Calculated properties

At the r2SCAN level, CaFePtSi2 in I-4m2 shows a lowest zone-center optical phonon frequency (negative if imaginary) of 167.8 1/cm.

At the r2SCAN level, C40 Si2V (+2% biaxial strain in the (11-20) plane, other dimensions held) shows a lowest zone-center optical phonon frequency (negative if imaginary) of 158.6 1/cm.

According to SevenNet-l3i5 (machine-learned potential), Al3V2 in C2/m (remark: doubtful: it relaxed to a cell whose proportions differ from the given one's by over 8%) has a lowest zone-center optical phonon frequency (negative if imaginary) of 170.1 1/cm.

At the r2SCAN level, InGa2P3 in C2221 shows a lowest zone-center optical phonon frequency (negative if imaginary) of 74.83 1/cm, an average κ_L at 300 K of 42.16 W/m-K and a lattice thermal conductivity (κ_xx + κ_yy + κ_zz)/3 at 300 K with one isotope per element of 43.47 W/m-K.